Simulation summary

## YPd4In3 (P4/mmm, #123)
r2SCAN meta-GGA results
states at the Fermi level per eV per atom of its element (Y 4d): 0.61
states at the Fermi level per eV per atom of its element (Pd 4d): 0.22
states at the Fermi level per eV per atom of its element (In 5s): 0.084
states at the Fermi level per eV per atom of its element (In 5p): 0.39

## Ti3Pd2In2 (R-3m, #166)
r2SCAN meta-GGA results
states at the Fermi level per eV per atom of its element (Ti 3d): 0.67
states at the Fermi level per eV per atom of its element (Pd 4d): 0.17
states at the Fermi level per eV per atom of its element (In 5s): 0.013
states at the Fermi level per eV per atom of its element (In 5p): 0.15

## MnNb3Te6 (P6_322, #182)
r²SCAN+rVV10 results
states at the Fermi level per eV per atom of its element (Mn 3d): 0.17
states at the Fermi level per eV per atom of its element (Nb 4d): 1.05
states at the Fermi level per eV per atom of its element (Te 5s): 0.013
states at the Fermi level per eV per atom of its element (Te 5p): 0.15

## Sc2ZrPdO (P4/mmm, #123)
r2SCAN meta-GGA results
states at the Fermi level per eV per atom of its element (Sc 3d): 1.07
states at the Fermi level per eV per atom of its element (Zr 4d): 1.05
states at the Fermi level per eV per atom of its element (Pd 4d): 0.35
states at the Fermi level per eV per atom of its element (O 2p): 0.019